Crystal	Symmetry	System	Method	Remark	Result
fluorine-passivated Si(100)-2×1 surface with one fluorine atom on each dimer atom	-	etch step (*Si)2(*SiF)SiF + HF(g) → (*Si)2SiF2 + *SiHF (HF breaking the Si-Si dimer bond; doped with P; P in place of a subsurface Si, two bonds from the site), cell area 1.18 nm²	r2SCAN+rVV10	not checked against measurements; a state is metallic, and so sensitive to the k-mesh	adsorption energy ΔE_ads of the unreacted species (more negative = more strongly bound) -0.42 eV
monoclinic HfO2	P21/c	C on O's site next to Sc on Hf's site, charge +3, at a 3-fold site of O, C1 symmetry, local vibrational mode: the highest of 3, mainly a stretch of O-C	r2SCAN	its lab check passed, but had no case like this	Δω_harm (¹²C→¹³C at defect C) -30.5 cm^-1; change in harmonic vibrational frequency on ¹⁸O labelling of one ¹⁶O lying 1.32 Å from the C of the defect -19.3 cm^-1
InGaZnO4 in a low-density amorphous state at 5.24 g/cm³	-	O atom (bonded to 1 In, 1 Ga and 1 Zn; 3.68 Å from the defect) at interstitial H (charge +1; as a hydroxyl; nearest metals Ga at 2.3 Å, Zn at 2.6 Å, In at 2.6 Å, Zn at 3.1 Å and Zn at 3.4 Å)	r2SCAN	not checked against measurements; a learned potential made the glass; without the cell's charged background, about 0.2 eV higher per unit of positive charge; with the core hole its sign may differ	initial-state contribution to the O 1s binding energy shift from the average over O atoms in the defect-free film -0.20 eV; change in the atom's initial-state O 1s binding energy on introducing the defect 0.32 eV
the reaction hfac* + N2H4* → Hhfac* + NH2NH* on Ru(0001)	-	Hhfac: hexafluoroacetylacetone (enol), hfac: hexafluoroacetylacetonate	harmonic transition-state theory on RPBE//rev-vdW-DF2	a lower minimum lies just before the saddle	base-10 logarithm of the per-site forward rate constant in s⁻¹ at 200 °C and unit coverages 9.6; base-10 logarithm of the per-site forward rate constant in s⁻¹ at 300 °C and unit coverages 10.0; base-10 logarithm of the per-site forward rate constant in s⁻¹ at 400 °C and unit coverages 10.4
the gas-phase dissociative electron attachment e⁻ + Ta(OH)2 → Ta(OH) + OH⁻	-	-	ωB97M-V//ωB97X-D3(BJ)	not checked against measurements; a ground state's spin is unsure	E_th (thermochemical, 0 K) 4.16 eV
Si(CH3)3 on Ir(111)	-	-	r2SCAN+rVV10//rev-vdW-DF2	the same calculation in rev-vdW-DF2 missed its lab check	ΔE_form with CH4, SiH4 and H2 gases as the energy reference -0.91 eV
amorphous SiO2 with 4.1 OH/nm²	-	reaction O-[C3H9Si]* + HfCp(OMe)3 → O-Hf(C5H5)(OMe)2* + [C3H9Si]OMe (HfCp(OMe)3 = (cyclopentadienyl)trimethoxohafnium) at a full inhibitor layer of (dimethylamino)trimethylsilane (bound by SiMe3(NMe2) + H* → SiC3H9* + C2H7N; 2.8 per nm²), surface cell area 1.45 nm², p = 10 Pa	transition-state theory on ωB97M-V//r2SCAN+rVV10	not checked against measurements; one patch of a glass that a learned potential made; the slab has a lower form; with estimated vibrations	lg(k/s⁻¹) for the reaction starting from the adsorbed state, 250 °C -5.6
the reaction Al(CH3)2Cl* → Al(CH3)2* + Cl* on Al-terminated θ-CuAl2(001) precovered with 15.7 Al per nm²	-	1.46 nm² cell	optB88-vdW//rev-vdW-DF2	this method puts whole depositions too far uphill; the surface itself rearranges	ΔE_r (each adsorbed species calculated separately) 0.14 eV
gas-phase reaction Ir(EtCp)(chd) → Ir(CH3)(chd) + cyclo[C(CH2)CHCHCHCH]	-	chd: 1,3-cyclohexadiene	CCSD(T)//PBE0-D3(BJ)	not checked against measurements	enthalpy change for the reaction at 298 K 338.4 kJ/mol
clean Mo(110) surface	-	reaction Mo(cht)(CO)3 → Mo(cht)(CO)2* + CO* (Mo(cht)(CO)3 = tricarbonyl(cycloheptatriene)molybdenum) at a full inhibitor layer of butylphosphonic acid (bound by BuPO3H2 → PC4H10O3* + ½ H2; 5.9 per nm²), surface cell area 1.54 nm², p = 10 Pa	transition-state theory on r2SCAN+rVV10	not checked against measurements; a structure isn't fully relaxed; a surface atom is drawn up, over an unknown barrier; from a constrained structure, not a true saddle; with estimated vibrations	Arrhenius activation energy of the surface reaction starting from the adsorbed state at 250 °C 6.01 eV; log10 of the pre-exponential factor for the reaction from the adsorbed state in s⁻¹ at 250 °C 9.7; lg(k/s⁻¹) for the reaction starting from the adsorbed state, 250 °C -48.2; log10 of the fraction of impinging molecules that react at 250 °C -62.5
rutile cell of 16 TiO2 formula units with 2 Ti replaced with Al and 1 O atom removed	-	lowest arrangement found, (001) film at -1% biaxial strain, space group Fmm2, the ideal rutile cell's axes a ≤ b, single domain at 0 K and fixed strain	r2SCAN+rVV10 with PBEsol's Born charges and ε∞	this method missed its lab check; the rutile cell can't hold a distortion that may lower it; a very soft mode makes the permittivity uncertain normal to the film; functionals disagree on whether it's polar; the cell is polar, so this may be a frozen ferroelectric's response; undoped rutile TiO2 comes out much too soft	lowest principal value of the static dielectric constant κ 58.8; second-largest principal static dielectric constant 95.6; static relative permittivity ε_r (maximum principal value) 433
amorphous Al2O3 with 7.2 OH/nm²	-	reaction C6H4N3* + H2 → benzotriazole + H* at a full inhibitor layer of benzotriazole (bound by benzotriazole + OH* → C6H4N3* + H2O; 3.6 per nm²), surface cell area 1.11 nm², p = 10 Pa	transition-state theory on HSE06-D3(BJ)//r2SCAN+rVV10	r2SCAN+rVV10 missed its lab check on layers' densities and losses; includes a surface proton's move; one patch of a glass that a learned potential made; other bonds change too; the slab has a lower form	Arrhenius activation energy of the surface reaction starting from the adsorbed state at 250 °C 1.53 eV; lg(k/s⁻¹) for the reaction starting from the adsorbed state, 250 °C -3.9
gas-phase reaction RuO2 → RuO + O	-	-	optB88-vdW//PBE0-D3(BJ)	not checked against measurements; spin-orbit coupling is treated only roughly	enthalpy change for the reaction at 298 K 590.6 kJ/mol
TiI4 adsorbed on silicon-terminated C54-TiSi2(111) after deposition of 8.8 at./nm² of silicon	-	supercell area of 1.36 nm²	r2SCAN+rVV10//rev-vdW-DF2	the same calculation in rev-vdW-DF2 missed its lab check on clean surfaces; an adsorbed state may be short-lived	weakening of adsorption relative to the clean surface (positive if weaker) 0.51 eV
4H-SiC	P63mc	interstitial C next to interstitial O, 4H polytype, charge -1, spin 1/2, about Cs symmetry, nucleus: C with 4 Si at 1.84 to 1.91 Å, 2.74 Å from the atom with the most spin, mean of 2 alike	DD-PBE0 on HSE06 geometries	-	isotropic ¹³C hyperfine coupling constant 30.3 MHz; dipolar ¹³C hyperfine coupling constant T (A∥ = a_iso + 2T) 2.71 MHz; net spin within the atom's Voronoi cell 0.029 electrons
orthorhombic In9Ni4Y11	Cmmm	crystal structure from r2SCAN, cell edges c, a, b in order of increasing length	HSE06 + Boltzmann transport with a constant mean free path	the same calculation in r2SCAN missed its lab check; the mean Hall coefficient's sign depends on the scattering that is assumed; so anisotropic that a polycrystal's value can lie far from the mean	weak-field ordinary Hall coefficient at 295 K with the magnetic field along the a axis -5.70 ×10⁻¹⁰ m³/C; ordinary Hall effect (OHE) coefficient in a weak b-axis magnetic field at 295 K (negative for electrons) -3.65 ×10⁻¹⁰ m³/C; low-field ordinary R_H (295 K, H ∥ c) 20.5 ×10⁻¹⁰ m³/C; ordinary ⟨R_H⟩ (295 K, B → 0, orientation average) 3.71 ×10⁻¹⁰ m³/C
diamond-cubic germanium	-	pair made of substitutional B and substitutional Sn, C_3v configuration in the -1 charge state, lattice constants fixed at measured values	HSE06	-	mean bond length d_B–Ge from the defect B to its 3 nearest Ge atoms (64-atom host supercell, 1×1×1 k-mesh) 2.123 Å
clean W(110) surface	-	MoCl5 adsorbed on a full inhibitor layer of pyridine (bound by pyridine → C5H4N* + ½ H2; 4.7 per nm²), surface cell area 1.48 nm²	transition-state theory on optB88-vdW//r2SCAN+rVV10	not checked against measurements; each molecule is taken to wait as the bound ion; the adsorbed precursor is ionized, so this holds only at about one per cell; with estimated vibrations	Arrhenius E_a for molecular desorption at 400 °C 1.91 eV; log10 of the molecular desorption rate constant in s⁻¹ at 250 °C -1.6; log10 of the molecular desorption rate constant in s⁻¹ at 400 °C 2.6; log10 of the molecular desorption rate constant in s⁻¹ at 550 °C 5.2
TiN(111), with a full layer of O in the places of the next N, and H on one O in three	-	-	r2SCAN+rVV10	an idealized termination	electron work function 3.55 eV
monoclinic P21/c ZrO2 doped with 6.25% Ti on the cation sites	-	epitaxially strained to the (111) plane of the polar phase at -2% biaxial strain, in its own lowest-energy orientation, single Zr30Ti2O64 SQS	PBEsol	not checked against measurements; the monoclinic phase is strongly distorted	minimum pseudocubic lattice parameter 5.041 Å; intermediate edge length of the pseudocubic cell 5.146 Å; pseudocubic long-axis length 5.348 Å